Q: What does r2SCAN+rVV10 give for non-crystalline Ti₁₇.₂Zr₁₁La₆.₂O₆₅.₆ (remark: a learned potential made the glass)?
A: The electronic dielectric constant is 4.99 and the static dielectric constant is 26.4.